Calculated properties

MgMn$_{2}$O$_{4}$ [Pm]
functional: r2SCAN+U
formation energy from the elements: -2.21 eV per atom